Computed values

monoclinic ordered Ga0.125Al0.875N (No. 8), boron-for-aluminum substitution (B_Al), ordered alloy, 4-fold N-coordinated 4b site, mean host bond length 1.89 Å, optimal growth conditions for incorporation on this site, μ(B) = -1.45 eV and μ(Al) = -1.96 eV with respect to the elements by r2SCAN with HSE06 band edges + a polaron self-interaction correction (remark: not checked against measurements) -> defect formation energy at the valence band maximum (q = +1) 1.19 eV
2H-AlN, sulfur-for-nitrogen substitution complexed with a boron-for-aluminum substitution (S_N–B_Al), charge +1, atom: Al with 3 N at 1.85 Å and 1 S at 2.26 Å, 2.3 Å from the defect by PBEsol ΔSCF on r2SCAN geometries (remark: such values missed their lab check, which had only other elements) -> Al 2p binding energy shift with respect to the pristine bulk 0.58 eV
pristine monoclinic HfO2(001), surface Hf atom (bonded to 6 O; 0.8 Å below the adsorbate-free surface's top heavy atom) beside intact adsorbed SiMe3Cl, adsorbed at a surface density of 0.95 × 10¹⁴ per cm² by r2SCAN on r2SCAN+rVV10 geometries (remark: the surface is metastable, as it has a lower form; at best metastable, as a reacted form is lower; a bond of the surface opens) -> ground-state q_Bader(Hf) 2.64 e, q_Bader(Hf) with the core hole (hole charge included) 2.77 e
gaseous Cr(C6H6)(CO)3, name: (benzene)tricarbonylchromium by ωB97M-V//ωB97X-D3(BJ) (remark: not checked against measurements; the double hybrid and the other functionals disagree) -> vertical ionization potential 7.15 eV
α-quartz SiO2 (No. 154), potassium interstitial defect complexed with a carbon-for-oxygen substitution (K_i–C_O), net magnetization 1 μB (q = +2), 2 μB (q = +1), metastable geometry for q = +1 by HSE06 (remark: it has rearranged away from the named sites; a lower electronic state was found; the carrier changes its orbital on the way; one vibration describes it poorly; such barriers missed their lab check, and real ones can be far lower) -> non-radiative electron-capture barrier by Marcus theory, starting from charge state +2 0.50 eV, classical h⁺ capture barrier (CCD curve crossing, q_initial = +1) 0.13 eV, Marcus barrier for hole capture in charge state +1 0.21 eV
hydrogen interstitial defect in amorphous In-Hf-Zn oxide of metal composition In:Hf:Zn = 3:1:2, defect charge -1, H bridging two In at 1.86 and 1.96 Å, H to nearest O 2.63 Å by r2SCAN (remark: a learned potential made the glass; this method's wavenumbers just missed their lab check) -> highest harmonic vibrational frequency of H 1536 1/cm, net atomic charge of H from Bader analysis -0.47 e
h-BN, nitrogen vacancy defect complexed with a carbon-for-boron substitution (Vac_N–C_B), using measured cell parameters, net charge 0 by r2SCAN (remark: such values missed their lab check) -> N 1s XPS binding energy shift from the pristine host (initial-state approximation, one atom 1.8 Å away from the defect center) 0.95 eV, N 1s XPS binding energy shift from the pristine host (initial-state approximation, one atom 1.9 Å away from the defect center) 0.90 eV, initial-state N 1s BE shift vs. the perfect crystal (avg. of 2 atoms, 2.5 Å from defect center) 0.35 eV, N 1s XPS binding energy shift from the pristine host (initial-state approximation, one atom 3.2 Å away from the defect center) -0.25 eV, initial-state N 1s core-level binding-energy shift relative to the perfect crystal (single atom 3.3 Å from the defect center, lower value of the 2 inequivalent sites at that distance) -0.26 eV, initial-state N 1s core-level shift (CLS, binding-energy scale) from pristine bulk for one atom in the shell 3.3 Å from the defect center, higher in value of the shell's 2 site classes -0.19 eV
amorphous InGaZnO4 quenched at 3 K/ps, O atom (neighbours Ga at 1.86 Å (which has 4 O), In at 2.08 Å (5 O), In at 2.17 Å (6 O)), quenched, defect-free, sample ID 8, 1 eV broadening applied, energy calibrant: measured ZnO peak by LAK with a full core hole on r2SCAN geometries (remark: not checked against measurements; a learned potential made the glass) -> σ_peak (O K-edge absorption, 1st of 2 peaks) 0.95 Mb, peak absorption cross section at the oxygen K edge (2nd peak out of 2) 1.04 Mb
a-In–Ga–Zn–O with cation ratio In:Ga:Zn = 1:1:4, Zn atom (with a share of the trapped electrons; neighbours O at 1.98, 2.04 and 2.07 Å; nearest metal Zn at 2.60 Å; 1.57 Å from the defect) at an O vacancy (charge 0; the missing O was bonded to 4 Zn; nearest metals Zn at 1.6 Å, Zn at 1.9 Å, Zn at 1.9 Å, Zn at 3.0 Å and In at 3.6 Å) by LAK on r2SCAN geometries (remark: such values missed their lab check; a learned potential made the glass) -> ⁶⁷Zn quadrupolar coupling constant C_Q 14.4 MHz, electric-field-gradient (EFG) asymmetry η 0.81
one sulfur atom introduced into the amorphous TiN structure, mean of the per-cell values by r2SCAN (remark: not checked against measurements; a site's energy may be too low, if the glass itself settled; a most stable site has a host atom moved to another place, and a lower one may have been missed; an unconverged hop may be higher; one hop may have a higher saddle; a learned potential made the glass) -> ZPE correction to the diffusion activation energy 0.00 eV
gas-phase reaction WH2F4 + H2 → WH3F3 + HF by r2SCAN-D4 on a saddle from the learned potential OrbMol-v2 (remark: not checked against measurements; DFT didn't confirm this saddle) -> relative electronic energy ΔE of the singlet TS (separated reactants as zero) 91.8 kJ mol⁻¹
reaction Si2Cl6* → SiCl2SiCl3* + Cl* on Si-terminated PtSi(011) (axes b < a < c) precovered with 3.8 PF3 per nm², supercell area of 1.58 nm² by harmonic transition-state theory on rev-vdW-DF2 (remark: this method missed its lab check on clean surfaces' barriers; the layer has a lower arrangement that the search missed; the surface itself rearranges; DFT didn't follow the whole path; may be too fast, as any rise to the separated fragments isn't counted) -> log10 of the forward rate constant in s⁻¹ at 200 °C 2.3, log10 of the forward rate constant in s⁻¹ at 300 °C 3.9, log10 of the forward rate constant in s⁻¹ at 400 °C 4.9, log10 of the unblocked reaction probability per gas-surface encounter at 300 °C (no blocking by the layer) -9.4
H2O2-mediated Al-N cleavage of cluster Al(OH)2(H2O)-NHAl(OH)2(H2O) (modelling AlN) in aqueous solution, O-O bond kept, explicit solvation by 3 further H2O, 1 mol dm⁻³ etchant, mechanism in which the metal first coordinates the new ligand by ωB97M-V/SMD//B3LYP-D4 (remark: this method missed its lab check; the metal has fewer neighbors than in many solids, so may react far more easily than its film; the metal may hold too few waters; ωB97M-V's barriers on metals are below measured ones; forms with a further bridge, which can be much lower, were left out) -> activation free energy at 25 °C (largest rise from the reactants or any earlier minimum) 67.3 kJ mol⁻¹, log10 of the reaction rate per bond in 1/s from the Eyring equation at 25 °C with 1 M etchant 1.0
acid hydrolysis of the Ge–Si bond in the SiGe cluster model GeH(SiH3)(OH)-SiH3 by aqueous H3O⁺, direct mechanism with no adduct intermediate, 3 additional explicit waters, etchant concentration 1 mol/L by ωB97M-V/C-PCM//B3LYP-D4 (remark: this method missed its lab check; a structure keeps a stray imaginary mode; probably too high, as the hydronium must stay beside the bond) -> activation free energy with respect to the isolated reactants at 25 °C (Ge–Si scission with Ge–O formation and H transfer) 196.1 kJ mol⁻¹
zinc-blende Si0.5Ge0.5, oxygen interstitial defect complexed with a phosphorus-for-germanium substitution (O_i–P_Ge), an ordered alloy, charge 0, spin 1/2, about Cs symmetry, nucleus: P with 1 O at 1.59 Å and 3 Si at 2.31 to 2.32 Å, part of the defect and with the most spin by r2SCAN on HSE06 geometries (remark: this charge is never the stable one; probably depends on the cell's size; sensitive to the k-mesh; the isotropic part lacks core polarization) -> A_iso(³¹P) 335 MHz, ³¹P anisotropic hyperfine coupling constant b (A∥ = a + 2b) 35.7 MHz
gaseous Mo(HCOO)I3 by ωB97X-D3(BJ) -> μ_tot 2.40 D
fluorite CaF2, zinc interstitial defect (Zn_i), in the most stable geometry along its diffusion pathway by PBEsol (remark: not checked against measurements) -> Ω_rel at q = 0 21.6 Å^3
amorphous gallium zinc oxide with an atomic Ga:Zn ratio of 1:2, Ga atom (neighbours O at 1.82, 1.86 and 1.90 Å; H at 1.58 Å; nearest metal Ga at 2.96 Å; 1.58 Å from the defect) at an O vacancy holding one H (charge +1; as H on metal; the missing O was bonded to 1 Ga and 2 Zn; nearest metals Ga at 1.7 Å, Zn at 2.0 Å, Zn at 2.1 Å, Ga at 3.0 Å and Zn at 3.4 Å) by LAK on r2SCAN geometries (remark: such values missed their lab check; a learned potential made the glass) -> gallium-71 quadrupolar coupling C_Q -16.8 MHz, electric-field-gradient (EFG) asymmetry η 0.88
amorphous indium zinc oxide with an atomic In:Zn ratio of 2:1, O atom (bonded to 4 In; 3.53 Å from the defect) (the lower in coupling of 2 such) at interstitial H (charge +1; as a hydroxyl; nearest metals In at 2.6 Å, In at 2.7 Å, In at 2.8 Å, In at 2.9 Å and In at 3.0 Å) by r2SCAN (remark: such values missed their lab check; a learned potential made the glass) -> ¹⁷O quadrupolar coupling constant C_Q 1.18 MHz, electric-field-gradient (EFG) asymmetry η 0.40
dissociation of adsorbed ZrF4 into ZrF3* and F* on Al-terminated ZrAl3(110) (D0₂₃ structure) by harmonic transition-state theory on RPBE//rev-vdW-DF2 -> log10 of the forward rate constant in s⁻¹ at 200 °C 5.1, log10 of the forward rate constant in s⁻¹ at 300 °C 6.7, log10 of the forward rate constant in s⁻¹ at 400 °C 7.7, log10(k_rev/s⁻¹) at 300 °C, per site at unit coverages 10.4, log10 of the reactive uptake coefficient per gas-surface collision at T = 300 °C -2.3
near-interfacial V_O defect with one H atom added, a-HfO2 on a-SiO2, 5.5 Å deep in a-HfO2, measured from interface 1 by r2SCAN (remark: one site in one model; the passivant doesn't stay bonded at the defect; the same calculation in HSE06 missed its lab check) -> defect level (+3/+1) above EV of a-HfO2 2.11 eV
amorphous gallium zinc oxide with an atomic Ga:Zn ratio of 2:1, O atom (neighbours Ga at 1.79 Å (which has 4 O), Ga at 1.83 Å (4 O), Zn at 1.96 Å (4 O)), quenched, defect-free, sample ID 4, 1 eV broadening applied, energy calibrant: measured ZnO peak by r2SCAN with a full core hole (remark: such values missed their lab check; a learned potential made the glass) -> O K-edge XANES onset energy at σ = 0.25 Mb 532.93 eV, E_centroid (O K-edge XAS, 528–548 eV) 538.89 eV, oxygen K-edge absorption peak energy (1st of 2 peaks) 536.7 eV, O K-edge absorption peak energy (2nd of 2 peaks) 542.8 eV
wurtzite GaN (P63mc), F on N's site next to S on N's site, in its lowest form at each charge by HSE06 (remark: not checked against measurements) -> defect relaxation volume in charge state +1 at EF = E_VBM 18.6 Å^3, defect relaxation volume in charge state +1 at EF = E_CBM 24.7 Å^3, strain derivative of the defect formation energy, dE_f/dε, for biaxial tension in the (001) plane, q = +1, EF at the VBM -321 meV/%, lowest slope of formation energy vs. tensile strain among defect orientations, uniaxial stress along [100], charge +1, Fermi level at the valence band maximum -177 meV/%, upper limit over orientations of the formation energy vs. tensile strain slope, uniaxial stress along [100], charge +1, Fermi energy at the valence band edge -17 meV/%
monoclinic Ga2O3, gallium vacancy defect complexed with an indium-for-gallium substitution (Vac_Ga–In_Ga), charge -1, spin 1, on the Ga site with 4 O at a mean 1.84 Å and the Ga site with 6 O at a mean 2.00 Å, about Cs symmetry, nucleus: In with 6 O at 2.08 to 2.23 Å, part of the defect, 3.51 Å from the atom with the most spin by PBEsol on HSE06 geometries -> indium-115 quadrupole coupling constant eQV_zz/h 128 MHz, integrated spin magnetization in the atom's Voronoi volume 0.000 electrons